With SevenNet-l3i5 (machine-learned potential), we obtain for Hf3ZrN4 (space group R-3m) (+2% biaxial strain in the (10-10) plane) a cell volume per atom of 12.1 Å³/atom.

With WC, we obtain for Ti3Hf2N5 (space group C2/m, monoclinic) a cell volume per atom of 10.3 Å³/atom.

With PBE+D3(BJ), we obtain for SnW3SSe7 (space group P3m1, trigonal) a cell volume per atom of 20.6 Å³/atom.

Calculations on HgBiO2 (space group P4mm) (at 4 GPa) with PET-MAD-S 1.6 (machine-learned potential) yield a cell volume per atom of 16.6 Å³/atom.